With DFT (r2SCAN), we obtain for Sc3AlO (Pm-3m) a reflectance (450 nm) of 55 %, a reflectance (550 nm) of 60 %, a reflectance (633 nm) of 57 % and a reflectance (650 nm) of 59 %.
Calculations on Mg8Ni2Ir (C2/m) with DFT (r2SCAN) yield a reflectance (450 nm) of 62 %, a reflectance (550 nm) of 56 %, a reflectance (633 nm) of 59 % and a reflectance (650 nm) of 60 %.
With DFT (r2SCAN), we obtain for Cu2HfP2 (P-3m1) a reflectance (450 nm) of 45 %, a reflectance (550 nm) of 43 %, a reflectance (633 nm) of 42 % and a reflectance (650 nm) of 42 %.
Calculations on ordered VW0.2Mo0.8 (P4/mmm) with DFT (r2SCAN) yield a reflectance (450 nm) of 56 %, a reflectance (550 nm) of 59 %, a reflectance (633 nm) of 59 % and a reflectance (650 nm) of 59 %.